At the TASK level, zinc substituting for silicon near the interface of amorphous SiO₂ on amorphous InGaZnO₄, model 2 (5.7 Å from interface 2 in a-SiO₂, coordinated by 4 O) (remark: one site in one model; involves a charge at which the stack's own anions bond to each other; not converged with the cell's size; the same calculation in HSE06 missed its lab check) shows an effective correlation energy U (charge -1) of 0.68 eV.
At the HSE06 (relaxed in HSE06) level, interstitial O in amorphous In-Ga oxide (In:Ga = 2:1) (at a site where it rests at charge 0 as a peroxide ion, with O bonded to Ga at 1.92 Å, In at 2.18 Å, and O bonded to In at 2.15 Å, In at 2.26 Å) (remark: a learned potential made the glass; not checked against measurements, and a related check on crystals missed; one site in one model) shows an effective correlation energy U of -0.93 eV.